When an O atom (bonded to 3 In and 1 Ga; to 2 In and 2 Ga without the defect; 3.57 Å from the defect) at an O vacancy (charge 0; the missing O was bonded to 2 In and 2 Ga; nearest metals Ga at 1.7 Å, In at 2.3 Å, Ga at 2.4 Å, In at 2.5 Å and Ga at 3.5 Å) in amorphous indium-gallium oxide (3:1 In:Ga) is calculated with r2SCAN (remark: such values missed their lab check; a learned potential made the glass; the structure isn't a minimum in HSE06; it may ionize in a larger cell), the quadrupole coupling C_Q of ¹⁷O is -3.14 MHz and the field-gradient asymmetry η is 0.03. We ran r2SCAN on an O atom (bonded to 3 Zn; to 4 Zn without the defect; 2.69 Å from the defect) at an O vacancy (charge 0; the missing O was bonded to 4 Zn; nearest metals Zn at 1.6 Å, Zn at 1.7 Å, Zn at 1.9 Å, Zn at 2.4 Å and Zn at 3.1 Å) in amorphous Ga-Zn oxide (Ga:Zn = 1:5) (remark: not checked against measurements; a learned potential made the glass; with the core hole its sign may differ) and found that its initial-state O 1s binding-energy shift (relative to its element's mean in the defect-free film) is -0.14 eV and its initial-state O 1s binding-energy shift (relative to the same atom without the defect) is -0.30 eV. We ran ωB97M-V/SMD//B3LYP-D4 on TS3, Si-Ge scission of SiH(GeH3)2-GeH3 (SiGe cluster) by HF2⁻ + NH4⁺, aqueous (3 further explicit waters, etchant at 1 mol/L, its parts already together, associative path; at this point: H transfer) and found that its intrinsic atomic orbital charge on the central Si is 0.79 e and its intrinsic atomic orbital charge on the leaving Ge is -0.18 e. We ran HSE06 on the P_O defect in alpha-NbO2 (I4_1/a) (site 16f (3 × Nb, mean bond length 2.04 Å)) (remark: a charge may not be stable; not checked against measurements) and found that its transition level above valence band (+1/0) is 0.99 eV, its transition level below conduction band (+1/0) is 0.51 eV, its transition level above valence band (0/-1) is 1.15 eV and its transition level below conduction band (0/-1) is 0.35 eV. We ran TASK on r2SCAN geometries on heavily doped AlP (F-43m) with 1.56% substitution of Al by Ge ([Ge] = 3.8×10²⁰ cm⁻³) (regularly spaced neutral dopants, constrained to the pristine r2SCAN cell, no SO coupling) (remark: not checked against measurements; dopant states pin the Fermi level, so the carrier count is an estimate) and found that its mean energy of the majority-spin Ge s level in the conduction band (above the valence band edge) is 2.51 eV, its bottom of the majority-spin Ge s level in the conduction band (above the valence band edge) is 2.31 eV, its top of the majority-spin Ge s level in the conduction band (above the valence band edge) is 2.58 eV, its filling of the majority-spin Ge s level in the conduction band is 72 % and its share on Ge of the majority-spin Ge s level in the conduction band is 30 %. We ran transition-state theory on RPBE//r2SCAN+rVV10 on the reaction Zr-O-H* + Ti(OMe)4 → Zr-O-Ti(OMe)3* + MeOH (next cycle's ligand exchange; following O-H* + ZrCl4 → O-ZrCl3* + HCl and then O-ZrCl3* + H2O → O-ZrCl2(OH)* + HCl and then O-ZrCl2(OH)* + H2O → O-ZrCl(OH)2* + HCl and then O-ZrCl(OH)2* + H2O → O-Zr(OH)3* + HCl; the grafted Zr is bonded to one O and one OH of the surface) on hydroxylated α-cristobalite SiO2(101) (single silanols, 4.9 OH/nm²) (calculated in a cell of 1.63 square nanometers) (remark: r2SCAN+rVV10 missed its lab check on barriers) and found that its log10 of the rate constant of crossing the barrier in s⁻¹ (from the adsorbed state, 100 °C) is 5.7, its log10 of the rate constant of crossing the barrier in s⁻¹ (from the adsorbed state, 200 °C) is 7.3, its log10 of the rate constant of crossing the barrier in s⁻¹ (from the adsorbed state, 300 °C) is 8.4 and its log10 of the rate constant of crossing the barrier in s⁻¹ (from the adsorbed state, 400 °C) is 9.1. We ran r2SCAN on r2SCAN+rVV10 geometries on 2H-MoSe2 (P63/mmc) with Br on 2.08% of the Se sites (6.7×10²⁰ cm⁻³) (bulk layered crystal, periodic array of neutral dopants, at the undoped r2SCAN+rVV10 lattice, no spin-orbit coupling) (remark: not checked against measurements) and found that its shift on doping of the lowest level into which the conduction band edge splits is -0.128 eV, its spectral weight of the lowest level into which the conduction band edge splits is 43 %, its shift on doping of the second-lowest level into which the conduction band edge splits is -0.016 eV and its spectral weight of the second-lowest level into which the conduction band edge splits is 45 %. We ran r2SCAN-D4/SMD//B3LYP-D4 with no outer waters and a literature proton hydration energy on the formation of neutral [Sr(C2H3O2)(OH)(H2O)6] plus H2O and H⁺ from the [Sr(C2H3O2)(H2O)8]⁺ cation in water (ligand, in any protonation state: acetate) (remark: the same calculation in ωB97M-V/SMD missed its lab check; the method's mean absolute error on like measurements is 4.0 log units) and found that its pKa at 25 °C is 15.3. We ran optB88-vdW//rev-vdW-DF2 on Rh(CH3COCHCOCH3)3 adsorbed on the (100) face of rhodium (acac: acetylacetonate) (remark: the same calculation in rev-vdW-DF2 missed its lab check on binding energies) and found that its harmonic free energy of adsorption at 10 Pa (200 °C) is -1.27 eV, its harmonic free energy of adsorption at 10 Pa (300 °C) is -0.90 eV and its harmonic free energy of adsorption at 10 Pa (400 °C) is -0.53 eV. We ran ωB97M-V//ωB97X-D3(BJ) on the abstraction reaction YCl3 + CH3 → YCl2 + CH3Cl in the gas phase (remark: this method missed its lab check on activation energies; the saddle lies below the separated products) and found that its activation enthalpy at 298 K (from separated reactants, doublet path) is 136.2 kJ/mol. We ran r2SCAN on Ge_Al-B_Al in aluminum nitride AlN (q = -1, point group Cs) and found that its bond length B-N (the shortest at the defect) is 1.383 Å and its net spin moment is 0 μB. When monoclinic ZrO2 of space group P21/c doped with La at a 3.12% cation-site fraction and H at a 1.56% anion-site fraction (stress-free, Zr31LaO63H SQS supercell, one configuration) is calculated with r2SCAN, the mean static permittivity (at fixed strain) is 20.5, the lowest principal static permittivity (at fixed strain) is 16.9, the middle principal static permittivity (at fixed strain) is 21.5 and the highest principal static permittivity (at fixed strain) is 23.0. When Zn on In's site in InAlP2 (P-4m2) is calculated with DD-RSH-CAM (remark: this charge state isn't settled), the distance from the Zn atom to its nearest neighbour, P (charge 0) is 2.39 Å, the displacement of the Zn atom from the lattice site (charge 0) is 0.07 Å, the distance from the Zn atom to its nearest neighbour, P (charge -1) is 2.42 Å and the displacement of the Zn atom from the lattice site (charge -1) is 0.01 Å. When a Ge•(Si₂Ge) dangling bond near the relaxed Si0.75Ge0.25(001)/SiO2 boundary (1.4 Å into the Si0.75Ge0.25 from interface 1, total charge 0, reaction: Ge• + H2O → Ge-OH + H) is calculated with LC-ωPBE + transition-state theory with a kT/h prefactor (remark: one path at one site in one model; the bonds that change differ from those named; the released atom ends up bonded, not free; more than one step, with one saddle converged; not checked against measurements), the log10 of the zero-point-corrected forward rate per second (at 125 °C) is -8.4 and the log10 of the zero-point-corrected forward rate per second (at 400 °C) is 0.5. We ran r2SCAN on HSE06 geometries on the Zr_C defect in diamond (C) (charge +1, spin 1/2, about Cs symmetry, nucleus: Zr with 12 C at 1.90 to 2.65 Å, part of the defect, 1.9 Å from the atom with the most spin) and found that its quadrupole coupling eQVzz/h of ⁹¹Zr is 27.9 MHz and its net spin on the atom (in its Voronoi cell) is 0.155 electrons. When C on O's site next to La on Hf's site in monoclinic HfO2 (P21/c) (charge 0, spin 1/2, on the O site with 4 Hf at a mean 2.20 Å, about C1 symmetry, nucleus: O with 4 Hf at 2.20 to 2.22 Å, 2.7 Å from the atom with the most spin) is calculated with HSE06, the net p spin on the atom (in its PAW sphere) is 0.009 electrons. We ran binary-encounter-Bethe (BEB) theory on G0W0 levels//ωB97X-D3(BJ) on gaseous SbBr (name: antimony monobromide) (remark: not checked against measurements) and found that its total electron-impact ionization cross section at 10 eV is 0.452 Å², its total electron-impact ionization cross section at 12 eV is 1.33 Å², its total electron-impact ionization cross section at 15 eV is 3.25 Å², its total electron-impact ionization cross section at 20 eV is 5.71 Å², its total electron-impact ionization cross section at 30 eV is 8.38 Å² and its total electron-impact ionization cross section at 50 eV is 9.67 Å². We ran r2SCAN on a free-standing 0.47 nm diameter [10-10] nanowire of Ni2Al3 (P-3m1) (9 atoms per repeat, as Al5Ni4) (remark: partly reconstructed from the ideal cut; magnetic here, unlike the bulk, perhaps spuriously; functionals differ widely on its moments; its moments gain little, and may vanish with more k-points) and found that its density of states at the Fermi level is 0.438 states/(eV atom). We ran r2SCAN on the Pd_Si defect in molybdenum silicide MoSi2 (I4/mmm) (chemical-potential range limited by precipitation of the pure elements or by vacancies forming spontaneously, without other compounds as competing phases) (remark: not checked against measurements; may not be converged with the cell's size) and found that its solution energy (Mo-rich, Pd from bulk Pd) is 1.60 eV and its solution energy (Si-rich, Pd from bulk Pd) is 2.31 eV. We ran LAK on r2SCAN geometries on an O atom (neighbours Zn at 1.92 Å (which has 4 O), In at 2.05 Å (5 O), In at 2.13 Å (6 O); 3.24 Å from the defect) at an O vacancy holding one H (charge 0; as H on metal; the missing O was bonded to 1 In, 1 Ga and 2 Zn; nearest metals Ga at 2.0 Å, In at 2.1 Å, Zn at 2.1 Å, Ga at 2.9 Å and Zn at 3.3 Å) in a-InGaZnO4 model prepared by cooling at 3 K/ps (remark: not checked against measurements; a learned potential made the glass; this form is never the stable one in HSE06) and found that its isotropic ¹⁷O hyperfine coupling is -39.2 MHz, its principal ¹⁷O hyperfine value (smallest in size) is -24.1 MHz, its principal ¹⁷O hyperfine value (middle in size) is -24.6 MHz and its principal ¹⁷O hyperfine value (largest in size) is -68.9 MHz. We ran HSE06 on the Pt_Ti defect in tetragonal SrTiO3 (total magnetic moment 1 μB for q = +1 and 0 μB for q = 0) (remark: the carrier changes its orbital on the way; depends on the cell's size; may include a distortion of the host itself; from an extrapolated curve; such barriers missed their lab check, and real ones can be far lower) and found that its classical capture barrier from the configuration-coordinate curves (hole capture at charge 0) is 0.02 eV. When one Zr atom in Cu(111) (substitutional site, top surface layer) is calculated with rev-vdW-DF2 (remark: this method missed its lab check on pure metals), the substitution energy (Zr taken from solid Zr, Cu returned to solid Cu) is 0.23 eV and the segregation energy (from the like site 4.1 Å deep, negative if this site is favored) is -0.24 eV. When oxidation of SiH(NH2)2-H at its Si-H bond by HO2⁻ in aqueous solution (cluster model of H-rich nitride or polysilazane) (stepwise oxidation mechanism, 3 additional explicit waters, etchant concentration 1 mol/L) is calculated with r2SCAN-D4/SMD//B3LYP-D4 (remark: this method missed its lab check; probably overstates the barrier, as another protonated group would leave first), the Gibbs energy barrier at 25 °C (largest rise from the reactants or any minimum reached first) is 60.2 kJ/mol and the log10 of the Eyring rate per bond in s⁻¹ (25 °C, 1 mol/L of etchant) is 2.3. We ran HSE06 on the Rh_Ga defect in gallium nitride GaN (charge -1, spin 3/2, about C3v symmetry, nucleus: Ga with 4 N at 1.93 to 1.95 Å, 6.38 Å from the atom with the most spin, mean of 6 alike) (remark: the sign means little, as η is near 1) and found that its quadrupole coupling eQVzz/h of ⁶⁹Ga is -3.90 MHz and its field-gradient asymmetry η is 0.99. When the reaction Cl* + H* → HCl(g) (recombinative desorption) at two bonded surface atoms (In-Cl and P-H) on InP (110) surface, otherwise clean (cell cross-section 1.47 nm² parallel to the surface) is calculated with r2SCAN+rVV10, the Bader charge of the reacting P atom at the transition state is -0.86 e, the Bader charge of the reacting In atom at the transition state is 1.01 e, the Bader charge of the reacting H atom at the transition state is 0.24 e and the Bader charge of the reacting Cl atom at the transition state is -0.50 e. When an In atom (bonded to 6 O at 2.09 to 2.36 Å) in amorphous indium-gallium oxide (1:2 In:Ga) (pristine, quenched model 8) is calculated with HSE06 on r2SCAN geometries (remark: such values missed their lab check, which had only other elements; a learned potential made the glass), the quadrupole coupling C_Q of ¹¹⁵In is -190 MHz. When heavily doped ZnSe (F-43m) with 3.12% substitution of Se by Cl ([Cl] = 6.9×10²⁰ cm⁻³) (regularly spaced neutral dopants, constrained to the pristine r2SCAN cell, no SO coupling) is calculated with LAK on r2SCAN geometries (remark: not checked against measurements), the shift of the valence band edge on doping (aligned at the host's cores) is -0.069 eV, the spectral weight kept by the valence band edge is 97 %, the share of the valence band edge on Cl is 0.5 %, the shift of the conduction band edge on doping (aligned at the host's cores) is -0.107 eV, the spectral weight kept by the conduction band edge is 98 % and the share of the conduction band edge on Cl is 1.6 %. We ran PBEsol on an isolated Ag adatom on Mg(0001) (remark: the same calculation in r2SCAN+rVV10 missed its lab check on barriers) and found that its hopping diffusion barrier in the easiest direction is 0.015 eV. We ran r2SCAN on an In atom (bonded to 6 O; 2.34 Å from the defect) at an O vacancy (charge +2; the missing O was bonded to 4 In; nearest metals In at 2.3 Å, In at 2.7 Å, In at 2.7 Å, In at 2.8 Å and In at 3.4 Å) in amorphous indium-zinc oxide (5:1 In:Zn) (remark: not checked against measurements; a learned potential made the glass; without the cell's charged background, about 0.2 eV higher per unit of positive charge; with the core hole its sign may differ) and found that its initial-state In 1s binding-energy shift (relative to its element's mean in the defect-free film) is 0.39 eV and its initial-state In 1s binding-energy shift (relative to the same atom without the defect) is -0.18 eV. We ran rev-vdW-DF2 on an interstitial F atom beneath the ZrSi2(021) surface with Si termination (axes c < a < b, the most weakly bound atom of an adsorbed layer of 9.8 F atoms/nm² (6 per cell), with the others left on the surface, most stable site up to 2.58 Å deep) (remark: metastable, as a structure with a displaced host atom lies lower) and found that its height of F above the clean surface's top atoms is -2.85 Å, its distance from F to the nearest Si is 1.76 Å, its distance from F to the nearest Zr is 2.13 Å, its distance from F to the nearest other F of the layer is 3.84 Å and its Bader charge of F is -0.94 e. When HF adsorbed on Ru/Si-terminated CsCl-type RuSi(110) precovered with 14.4 F per nm² (0.97 nm² cell) is calculated with rev-vdW-DF2 (remark: the surface itself rearranges; the layer rearranges into a lower form than its reference; an adsorbed state may be short-lived; the layer has a lower arrangement that the search missed; the search may have missed a lower arrangement of the layer; may include a further rebuilding of the surface; the layer is metastable), the shortest bond from adsorbate F to surface Ru is 2.32 Å and the F-H bond length within the adsorbate is 0.97 Å. When a Si atom (bonded to 3 O at 1.62 to 1.68 Å and 1 N at 1.75 Å; 4.4 Å from the defect's centre; 2.8 Å into the amorphous Si4O5N2 from the other interface) at interstitial H (charge +1; 4.9 Å into the amorphous Si4O5N2 from the interface) in a stack of Si(001) with an overlayer of Si4O5N2 is calculated with HSE06 (remark: one small model of the interface), the intrinsic-atomic-orbital (IAO) charge of Si (ground state) is 1.74 e.